Simulation summary

Compound; Space group; System; Theory; Remark; Result
CdAl2CGe; P3m1; -; TPSS; -; electronic density of states near the Fermi level (within about 0.2 eV) 0.295 states/eV per atom
NaCoZr₂F₁₁; C2/m; uniaxial strain ε = +1% along [010]; DFT-PBEsol; -; net spin moment 0.20 Bohr magnetons per atom
ordered In₀.₇₅Ga₀.₂₅As; P4̄3m; uniaxial strain ε = +0.8% along [111]; vdW-DF-cx; -; "energy relative to the unstrained structure 0.439 meV atom⁻¹; applied uniaxial stress (σ > 0 for tension) 0.671 GPa"
yttrium oxyorthogermanate; C2/c; (001) biaxial strain, ε∥ = +1.6%, ε⊥ = 0; DFT-PBE; -; "average nearest-neighbor distance ⟨dNN⟩ 1.945 Å; shortest Ge–X distance (X in the first shell) 1.768 Å; longest Ge bond length in the first coordination shell 1.807 Å"
SrFe₂P₄O₁₄; P1̄; (001) biaxial strain, ε∥ = +3%, ε⊥ = 0; rSCAN; not the ground state; maximum site-projected spin moment 4.209 μ_B
Ge₁₁C; P3m1; -; GFN1-xTB (tight binding); -; average volume per atom 22.4 Å3/atom
clinopyroxene calcium magnesium metasilicate; -; (001) biaxial strain, ε∥ = +2%, ε⊥ = 0; DFT (LDA); -; "average nearest-neighbor distance ⟨dNN⟩ 1.735 Å; shortest Ca–X distance (X in the first shell) 2.321 Å; longest Ca bond length in the first coordination shell 2.756 Å"
PdNiSi₂; Pmn2₁; uniaxial strain ε = +1% along [001]; DFT (LDA); -; average volume per atom 13.1 Å3/atom